First-principles data

CaAgSeCl [R-3m] by r2SCAN+D3(BJ) => average electron effective mass 0.38 m_0
Rb3Ag3Sb2 [R-3m] by r2SCAN+SOC => average electron effective mass 0.34 m_0
Cs2SiCl4Br2 [I4/mmm] by GGA-PBEsol => average electron effective mass 0.58 m_0
CaSrNI [P-6m2] by r²SCAN => average electron effective mass 0.67 m_0
lanthanum yttrium copper oxide LaY2Cu3O6 [C2/m] by r²SCAN (remark: doubtful) => average electron effective mass 0.72 m_0
LaSeO3Cl [P21/m] by HISS (remark: doubtful) => average electron effective mass 1.69 m_0
magnesium zinc cadmium telluride MgZnCd2Te4 [Pm] by HSE => average electron effective mass 0.13 m_0
Mg4SO3 [Amm2] by r2SCAN+D3(BJ) => average electron effective mass 0.34 m_0
TaScN2O [Pmc21] by MS-B86bl => average electron effective mass 0.75 m_0
Cs2TeO4 [I-42m] by SCAN+rVV10 => average electron effective mass 0.76 m_0
Ba4PCl5 [Immm] by r²SCAN => average electron effective mass 0.54 m_0
Hf3PtS7Te [R3m] by r2SCAN+rVV10 => average electron effective mass 0.48 m_0
CaAlNO [Pmc21] by GGA-PBEsol => average electron effective mass 0.35 m_0
Mg2K2PAs [P4mm] by GGA-PBEsol => average electron effective mass 0.17 m_0
Mg2Se3S [Pm] by r²SCAN => average electron effective mass 0.18 m_0
HHgCl3 [P-1] by r2SCAN+D3(BJ) => average electron effective mass 0.59 m_0
Li2InGaTe4 [I-4] by r2SCAN+D3(BJ) (remark: doubtful) => average electron effective mass 0.27 m_0
cesium lithium zinc oxide CsLiZnO2 [P3m1] by TM (remark: doubtful: the cell isn't fully relaxed) => average electron effective mass 0.31 m_0
strontium yttrium copper selenide SrYCuSe3 [Cmcm] by HLE16 => average electron effective mass 0.75 m_0
LiZnAs [P63mc] by GGA-PBEsol (remark: doubtful: two programs disagree under PBEsol) => average electron effective mass 0.09 m_0
yttrium scandium indium sulfide YSc2In3S6 [C2/m] by GGA-PBEsol (remark: doubtful) => average electron effective mass 1.00 m_0
ZrSnSi2O7 [C2] by r²SCAN => average electron effective mass 1.25 m_0
NaPbIrH6 [F-43m] by TASK => average electron effective mass 0.51 m_0
In4Al3P6As [R3m] by r2SCAN+D3(BJ)-ATM => average electron effective mass 0.39 m_0
In4AlN5 [I-4m2] by LAK => average electron effective mass 0.10 m_0
strontium gallium sulfide SrGa2S4 [I422] by GGA-PBEsol => average electron effective mass 0.41 m_0
γ-KNO3, +1% equibiaxial strain in (10-10), other strain components zero by GGA-PBEsol => average electron effective mass 2.58 m_0
Zn2Be2STe3 [Pmm2] by PBEsol+D3(BJ) => average electron effective mass 0.19 m_0
TiCa4SiO8 [Cmmm] by r²SCAN (remark: doubtful) => average electron effective mass 1.23 m_0
calcium mercury bromide CaHgBr2 [R-3m] by r²SCAN (remark: doubtful) => average electron effective mass 0.70 m_0
HfSnGe2O8 [Cm] by r²SCAN => average electron effective mass 0.37 m_0
ZrCaGe2O7 [C2] by N12 => average electron effective mass 0.57 m_0